Simulation summary

FeBON (Pmc21) by r2SCAN → Bader volume averaged over Fe sites 9.8 Å3, Bader volume averaged over B sites 1.4 Å3, Bader volume averaged over O sites 9.8 Å3, Bader volume averaged over N sites 11.2 Å3